We ran DD-PBE0 on hydrogen interstitial in a-InGaZnO4 (168-atom sample no. 1, Fermi level at the conduction band minimum, against ½H2) (remark: a learned potential made the glass; not checked against measurements; includes a lasting rearrangement of the glass) and found that its minimum formation energy across sites in the -1 charge state (O–H configuration with two electrons trapped nearby) is -0.51 eV.